CaPtSb [Pnma, orthorhombic], DFT-r2SCAN optimised structure, b0 < a0 < c0 by r2SCAN + Boltzmann transport with a constant mean free path (remark: this method missed its lab check; so anisotropic that a polycrystal's value can lie far from the mean) => apparent carrier conc. n_Hall at 295 K (from magnitude of avg. RH) 2.80 ×10²² cm⁻³, Hall mobility per nanometre of carrier mean free path (T = 295 K) 1.17 cm2/V·s
BaPtSn3 [I4mm], r2SCAN structure by LAK + Boltzmann transport with a constant mean free path (remark: the same calculation in r2SCAN missed its lab check) => apparent carrier conc. n_Hall at 295 K (from magnitude of avg. RH) 2.41 ×10²² cm⁻³, Hall mobility per nanometre of carrier mean free path (T = 295 K) 1.21 cm2/V·s
AlCu2Sc [Fm-3m, cubic], after r2SCAN structural relaxation by PBEsol + Boltzmann transport with a constant mean free path (remark: the same calculation in r2SCAN missed its lab check) => apparent carrier conc. n_Hall at 295 K (from magnitude of avg. RH) 2.35 ×10²² cm⁻³, Hall mobility per nanometre of carrier mean free path (T = 295 K) 2.18 cm2/V·s
α-BW, after r2SCAN structural relaxation by PBEsol + Boltzmann transport with a constant mean free path (remark: the same calculation in r2SCAN missed its lab check) => apparent carrier conc. n_Hall at 295 K (from magnitude of avg. RH) 5.02 ×10²² cm⁻³, Hall mobility per nanometre of carrier mean free path (T = 295 K) 1.19 cm2/V·s
Heusler InPd2Sc, after r2SCAN structural relaxation by LAK + Boltzmann transport with a constant mean free path (remark: the same calculation in r2SCAN missed its lab check; the lattice has imaginary phonons at 295 K in one or more functionals) => apparent carrier conc. n_Hall at 295 K (from magnitude of avg. RH) 6.30 ×10²² cm⁻³, Hall mobility per nanometre of carrier mean free path (T = 295 K) 0.996 cm2/V·s
LiRuSn4 [I4/mcm, tetragonal], after r2SCAN structural relaxation by PBEsol + Boltzmann transport with a constant mean free path (remark: the same calculation in r2SCAN missed its lab check; so anisotropic that a polycrystal's value can lie far from the mean) => apparent carrier conc. n_Hall at 295 K (from magnitude of avg. RH) 0.662 ×10²² cm⁻³, Hall mobility per nanometre of carrier mean free path (T = 295 K) 4.67 cm2/V·s
LuNiPb [P-62m, hexagonal], after r2SCAN structural relaxation by HSE06 + Boltzmann transport with a constant mean free path (remark: the same calculation in r2SCAN missed its lab check; so anisotropic that a polycrystal's value can lie far from the mean) => apparent carrier conc. n_Hall at 295 K (from magnitude of avg. RH) 0.515 ×10²² cm⁻³, Hall mobility per nanometre of carrier mean free path (T = 295 K) 5.22 cm2/V·s
B3Cr5 [I4/mcm, tetragonal], after r2SCAN structural relaxation by LAK + Boltzmann transport with a constant mean free path (remark: the same calculation in r2SCAN missed its lab check) => apparent carrier conc. n_Hall at 295 K (from magnitude of avg. RH) 3.98 ×10²² cm⁻³, Hall mobility per nanometre of carrier mean free path (T = 295 K) 1.94 cm2/V·s